{"compound": "amorphous HfO2 with 6.7 OH per nm²", "system": "(cyclopentadienyl)tris(dimethylamido)hafnium adsorbed on a full inhibitor layer of 1,2,4-triazole (bound by triazole + OH* → C2H2N3* + H2O; 4.2 per nm²), less one molecule per cell,, 1.19 nm² cell", "method": "r2SCAN+rVV10", "remark": "one patch of a glass that a learned potential made", "shortest distance from the molecule's C to the surface's H [Å]": 2.23, "elevation of the precursor's Hf above the highest non-hydrogen atom of the undisturbed layer [Å]": 1.8, "sum of the Bader net atomic charges over the adsorbed molecule [e]": 0.03}